Computed values

formula, space group, case, functional, remark, result
VCu2, I4/mmm, "(001) surface, 11.3 Å film", AM05, -, electron work function 3.89 eV
tetragonal Hf5RuZn4, P4/mmm, "Y replacing Hf (site 3 of 3), 20% Y-doped", DFT (r2SCAN), -, cell length a 3.314 Å; unit-cell edge length c 16.63 Å; avg. dopant–NN distance (14 neighbors) 3.188 Å; volumetric strain based on volume per atom 4.554 %
MgCu2SiTe3S, Pc, -, MACE-MPA-0 (machine-learned potential), -, transverse wave speed c_T in a polycrystalline solid 1.967 km s⁻¹; Debye temperature (elastic) 221.4 K
tetragonal silver tetraiodomercurate(II), I-42m, "Cd replacing Hg, 1 of 8 replaced", DFT (r2SCAN), -, ΔE_sub -1.07 eV
monoclinic Y7ScSi8, C2/m, far configuration, GAM, -, electronic density of states near the Fermi level (within about 0.4 eV) 0.520 states/eV per atom
Hf2ZrNi4Sb4, I-42m, "neutral Sb interstitial, 33-atom cell", BEEF-vdW, -, computed largest E_g near the Fermi energy 0.476 eV; computed energy separation between the highest filled and lowest empty states 0.000 eV
orthorhombic K3Pt2O4, Cmcm, "neutral vacancy on the Pt sublattice (site 1 of 2), 36-atom supercell, referenced to the pure elements", DFT (r2SCAN), -, energy of formation 2.54 eV
monoclinic LaZrTe3, C2/m, "(001) slab, film 9.4 angstroms in thickness", HSE12s, doubtful: it includes the strain energy of another functional's geometry, surface energy 0.25 J/m^2